compound & space group & system & method & remark & log10 of the vacancy concentration per host atom required to trap 50% of the He at 100 °C & log10 of the vacancy concentration per host atom required to trap 50% of the He at 400 °C & log10 of the vacancy concentration per host atom required to trap 50% of the He at 800 °C \\
\hline
AlRu & Pm$\bar{3}$m & He at a vacancy trap on the Al sublattice & r²SCAN+rVV10 on rescaled r²SCAN geometries & not checked against measurements; the lone vacancy reconstructs, with one Ru atom moved from its own site to a site of Al & -41.0 & -22.7 & -14.2 \\